NbWSeTe3 (P3m1) | rVV10 | stiffness matrix element C44 11.46 GPa | Hill-averaged Poisson ratio 0.258
rhombohedral ordered CdBeS₁.₅Se₀.₅ (#160), uniaxial [11̄00] strain of -0.5% | r2SCAN | volume per atom 20 Å³ per atom
Al5C3N (P63mc), +0.5% uniaxial strain along [11-20] | PBEsol | ε_s 15
hexagonal LaPdAl (#187) | PBEsol | bulk modulus B 76 GPa